First-principles data

HSE06 predicts that a scandium dopant on a niobium site in Ta₂NbMo₅ (space group I4/mmm) (1 of 4 replaced) has a ΔE_sub of 1.6 eV.